gaseous SiCl3(OSiH3), name: trichloro(siloxy)silane by r2SCAN-D4//ωB97X-D3(BJ) (remark: not checked against measurements) => vertical ionization energy 10.71 eV, AIE 10.34 eV, adiabatic electron affinity (EA_a) 0.66 eV, anion VDE 2.86 eV
wurtzite-type Al<sub>0.83</sub>Sc<sub>0.17</sub>N containing O at 6.25% of anion sites and charge-balancing cation vacancies at 2.08% of cation sites, stress-free, one quasi-random Al39Sc8N45O3 cell, single domain by GGA-PBEsol (remark: not checked against measurements) => piezoelectric coefficient e<sub>33</sub> 2.33 C m⁻², piezoelectric coefficient e<sub>31</sub> -0.69 C m⁻², piezoelectric coefficient e<sub>15</sub> -0.29 C m⁻², effective e<sub>31</sub> of a clamped film -1.84 C m⁻²